First-principles data

α-cristobalite SiO2(101) surface with 4.9 single silanol groups per nm², band of the O-H stretch of OH bonded to Hf and Si (one mode per cell) at the reacting site after the step Hf-O-H* + SiH3(NiPr2) → Hf-O-SiH3* + HNiPr2 (earlier: HfCl4 binds at O-H and loses Cl as HCl, then H2O replaces the grafted group's Cl with OH, releasing HCl (three times)), 1.6 nm² cell
functional: PBEsol
remark: not checked against measurements; the product may have lower forms
IR intensity per cell with the field normal to the surface: 24 km/mol

monoclinic InGaZnO4 in P2/m, Ir dopant on a Ga site (Ir_{Ga}), Ga and Zn ordered in rows, charge +1, spin 1/2, about Cs symmetry, nucleus: In with 6 O at 2.16 to 2.23 Å, 5.0 Å from the atom with the most spin, mean of 2 alike
functional: DD-PBE0 on HSE06 geometries
quadrupolar coupling constant CQ of ¹¹⁵In: 187 MHz
Voronoi spin population of the atom: 0.000 electrons

amorphous HfO2 surface with an OH density of 6.7 nm⁻², reaction SiMe3(NMe2) → SiMe3* + NMe2* (with further changes of bonds; SiMe3(NMe2) = (dimethylamino)trimethylsilane), 1.19 nm² cell
functional: ωB97M-V//r2SCAN+rVV10
remark: not checked against measurements; one patch of a glass that a learned potential made; other bonds change too
E(adsorbed products) − E(separated reactants), with the surface annealed: -1.46 eV

Ti in place of Hf at the 180° domain wall on (010) in polar orthorhombic (Pca21) Hf0.5Zr0.5O2, with the tetragonal pattern reversed and the polar layers in register, which is locally Pbca, cations ordered in planes that alternate along c, charge 0, defect at (0, 0, 0) of the non-polar parent's cell, one defect per 53 Å² of wall
functional: HSE06 on r2SCAN+rVV10 geometries
remark: not checked against measurements
energy of attraction between the defect and the domain wall (negative if they repel): -0.003 eV
absolute value of the defect energy difference between the two domains: 0.001 eV

3-hexyne adsorbed on bare Co(0001), coverage 0.68 per nm², intact
functional: rev-vdW-DF2
remark: the same calculation in r2SCAN+rVV10 missed its lab check
adsorption energy (negative if bound): -2.93 eV

pristine p(2×2)-reconstructed Si(100) with buckled dimers, C atom (bonded to 3 H and Pt; C-Pt 2.10 Å) of intact adsorbed Pt(MeCp)Me3, coverage 0.85 per nm²
functional: r2SCAN on r2SCAN+rVV10 geometries
remark: partly dissociated, with a bond stretched by over 18%; at best metastable, as a reacted form is lower
ground-state Bader charge of C: -0.18 e

reaction Al(EtCp)Cl2* → AlCl2* + (EtCp)* on Al/Ir-terminated IrAl(110)
functional: r2SCAN+rVV10//rev-vdW-DF2
remark: this method puts whole depositions too far uphill
reaction energy with each species adsorbed separately: 0.23 eV

a shorted capacitor of polar (Pca21) Hf0.5Zr0.5O2 (001) between W(110) electrodes, 8 cation planes thick, ordered alloy, bcc W strained to fit the film, abrupt single-domain model, polarization counted from cubic fluorite, with 1/2 O removed for each outermost cation at its top interface, polarized away from the top interface
functional: r2SCAN+rVV10
remark: not checked against measurements
out-of-plane electric field in the film (negative when opposite to the polarization): 1.7 MV/cm